Calculated properties

formula & symmetry & functional & modulus of elasticity in shear [GPa] & Young's modulus of elasticity [GPa] & observed \\
\hline
alpha-SnO & P4/nmm, tetragonal & r²SCAN+rVV10 & 30 & 74 & - \\
ScPd5Al2 & I4/mmm, tetragonal & r²SCAN & 73 & 189.7 & - \\
Sr3TiVO7 & I4mm, tetragonal & r²SCAN+U & 86 & 216 & - \\
alpha-Si3N4 & - & r²SCAN+rVV10 & 144 & 360 & Young's modulus = 310 GPa (α, ceramic); Si3N4 (phase not stated): shear modulus = 120 GPa (cutting-tool ceramic) \\
VO & Pmmn, orthorhombic & r²SCAN+U & 105 & 264 & - \\
V3C2 & Immm, orthorhombic & r²SCAN & 145 & 358 & - \\
eta-Mo6Ni6C & - & r²SCAN & 130 & 339 & - \\
Th2Al2C3 & Pnnm, orthorhombic & r²SCAN & 111 & 267 & - \\